DFT results

* fcc Rh(111) / L10 TiAl(101) junction, stack given from the bottom upwards, 13:6 matched surface cells, coherency strain up to 1%, azimuthal misorientation 16° between successive crystals' close-packed rows: r²SCAN + Landauer transport (remark: this method missed its lab check on sharp joins of pure metals; an idealized interface; may not be converged; its magnetic state is unsure) RA 1.58 fΩ m², average electron reflection coefficient, incident from the bottom Rh 83.4 %, mean reflection probability, electrons incident from upper TiAl 32.5 %, Landauer conductance per unit area 0.3657 ×10¹⁵ S/m²
* clean Cu(111), reaction Ru(tmm)(CO)3 → Ru(tmm)(CO)2* + CO* (Ru(tmm)(CO)3 = tricarbonyl(trimethylenemethane)ruthenium) at a full inhibitor layer of hexanethiol (bound by HexSH → C6H13S* + ½ H2; 6.1 per nm²), less one molecule per cell,, supercell area of 1.48 nm²: rev-vdW-DF2//r²SCAN+rVV10 (remark: not checked against measurements; the inhibitors move aside, over an unknown barrier) ΔE, separated reactants → adsorbed products 2.55 eV
* reaction Ru(Me-amd)2* → Ru(CH3NC(CH3)NCH2)(Me-amd)* + H* on Ru/Si-terminated CsCl-type RuSi(110), Me-amd: N,N'-dimethylacetamidinate: optB88-vdW//rev-vdW-DF2 (remark: this method puts whole depositions too far uphill) ΔrE for separately adsorbed species 0.74 eV
* gas-phase reaction Zr(NMe2)3(NiPr2) → ZrH(NMe2)3 + iPrN=CMe2: PBE0-D3(BJ) imaginary frequency of the transition state (absolute value) 187 1/cm, breaking C-H bond length in the transition state 2.081 angstrom, breaking Zr-N bond length in the transition state 2.368 angstrom, Zr···H separation in the TS structure for the nascent bond 1.967 angstrom
* gaseous Ga(vinyl)3: PBE0-D3(BJ) central-atom-to-ligand Ga-C distance 1.943 angstrom, q_IAO of the central Ga 0.82 e, q(Ga) of the central atom from Bader analysis 1.34 e
* clean (001) surface of C54-TiSi₂, reaction HfCp(NMe2)3 → Hf(C5H5)(NMe2)2* + NMe2* (HfCp(NMe2)3 = (cyclopentadienyl)tris(dimethylamido)hafnium), supercell area of 1.57 nm²: r²SCAN+rVV10 (remark: this method missed its lab check on barriers; a higher saddle may lie on the way; other bonds change too; the slab has a lower form) saddle-point energy relative to the isolated reactants -2.30 eV, largest barrier from a minimum on the path itself 0.09 eV
* SiBr3Cl adsorbed on Si-terminated ZrSi2(021) (axes c < a < b): optB88-vdW//rev-vdW-DF2 (remark: the same calculation in rev-vdW-DF2 missed its lab check) energy of adsorption (negative = exothermic) -0.60 eV, E_form using HCl, SiH₄, HBr and H₂ gases as references -3.72 eV
* a-Si₄O₅N₂, reaction Si-N + H2O → Si-OH + H-N of one molecule with one Si-N bond, at one Si–N bond (1.75 Å) chosen for its low-lying transition state, where the attacked Si has 2 O and 2 N neighbors and the leaving N has 3 Si, at 115° and 129° to the bond: transition-state theory on r²SCAN+rVV10 (remark: not checked against measurements; a learned potential made the glass; may be several orders of magnitude too high; the attacked bond doesn't fully break; no tunnelling or back reaction) intrinsic rate constant at 25 °C with the molecule in place at the bond (log10 of the value in s⁻¹) 4.2, decadic logarithm of the rate in s⁻¹, normalised per bond, with the dissolved molecules in equilibrium with 1 bar of gas at 25 °C 4.2
* D024 Pt₃Zr (P6₃/mmc, hexagonal), at the r2SCAN equilibrium geometry: PBEsol + Boltzmann transport with a constant mean free path (remark: not checked against measurements) orbital MR (B ⊥ I, Bλ = 100 T nm, three-axis average) 1.5 %, orbital MR (B ⊥ I, Bλ = 1000 T nm, three-axis average) 66 %, orbital Δρ/ρ (B ∥ I, three-axis average, Bℓ = 100 T nm) 0.33 %, orbital Δρ/ρ (B ∥ I, three-axis average, Bℓ = 1000 T nm) 6.0 %
* wurtzite AlN doped with 8.33% In on the cation sites, with the dopants aligned in continuous columns along the c axis, stress: 0, cell: Al₄₄In₄N₄₈, polarization reversal path: lowest found without constraints, formula units switched: 48: DFT (LDA) (remark: not checked against measurements) energy barrier to polarisation reversal, ΔEb 94.4 meV per formula unit
* gaseous Rh(EtCp)(CO)2, 10 Pa diluted in 100 Pa N₂: unimolecular rate theory on CCSD(T)//PBE0-D3(BJ) (remark: the same calculation in ωB97M-V missed its lab check on main-group rates; a ground state's spin is unsure) log10 of the upper limit to the total single-step unimolecular decomposition rate in s⁻¹ at 100 °C -12.9, log10 of the upper limit to the total single-step unimolecular decomposition rate in s⁻¹ at 200 °C -6.4, log10 of the upper limit to the total single-step unimolecular decomposition rate in s⁻¹ at 300 °C -2.1, log10 of the upper limit to the total single-step unimolecular decomposition rate in s⁻¹ at 400 °C 0.9, temperature at which the upper bound on the total single-step unimolecular decomposition rate constant reaches 0.01 s⁻¹ 300 °C
* ScAl₃ (Pm3̄m, cubic), Ga diffusion via vacancies, substitutional on the Al site, paired with V_Al: PBEsol on r²SCAN geometries (remark: not checked against measurements; activation energies built on it missed their lab check) activation energy for migration in three dimensions 1.06 eV, highest saddle-point energy for solute jumps, relative to the most stable solute–vacancy pair 0.85 eV
* amorphous SiO₂ with a surface F coverage of 4.1 nm⁻², etch step (*O)SiF3 + HF(g) → *OH + SiF4(g) (HF breaking the last Si-O back bond; once the site has reacted with 1 HF), Si center with bond distances of 1.56, 1.57 and 1.57 Å to F and 1.61 Å to O before reaction, 1.61 Å bond cleaved, 1.45 nm² simulation cell: HSE06-D3(BJ)//r²SCAN+rVV10 with a ωB97M-V cluster correction (remark: r2SCAN+rVV10 missed its lab check on barriers; one patch of a glass that a learned potential made; one site of one small amorphous model; the surface is metastable, as it has a lower form) ΔE‡ relative to the adsorbed reactants 1.12 eV, ΔETS vs. isolated reactants 0.89 eV, energy barrier for the back reaction from the adsorbed product complex 1.33 eV
* Cl-covered Mo(110) at a coverage of 1.2 Cl atoms/nm², starting from the clean surface, cell area 0.84 nm²: rev-vdW-DF2//r²SCAN+rVV10 (remark: r2SCAN+rVV10 missed its lab check on level shifts) electron work function 4.73 eV, work function change upon surface modification -0.05 eV
* α-AlF₃ (011̄2) surface with one additional AlF₃ unit on it, ligand transfer F* + SiHCl(CH3)2 → H* + SiFCl(CH3)2, which hands H to the added Al atom (originally bonded to 5 F), cell area 1.92 nm²: r²SCAN+rVV10 (remark: this method missed its lab check on barriers; a lower path may exist; the barrier may be largely the molecule's release from another site) intrinsic barrier from the adsorbed state 1.98 eV, ΔETS (relative to the separated reactants) 0.91 eV, energy barrier of the back reaction from the adsorbed products 1.98 eV, Ea,overall (largest rise from any state to a later one, incl. desorption) 1.98 eV
* gas-phase reaction Si2H6 → SiH2 + SiH4: ωB97M-V (remark: this method missed its lab check; the saddle lies below the separated products) enthalpy of activation at 298 K (one step) 174.4 kJ/mol, Gibbs free energy of activation at 298 K and 1 bar (one step) 171 kJ/mol, Gibbs free energy of activation at 500 K and 1 bar (one step) 169 kJ/mol, Gibbs free energy of activation at 700 K and 1 bar (one step) 168 kJ/mol, entropy of activation at 298 K and 1 bar (one step) 12 J/(mol K)